rhombohedral NaRuO3 (R-3) / r²SCAN / density: 4.66 g/cm³ / energy above competing phases: -23 meV/atom / cohesive energy: 4.59 eV/atom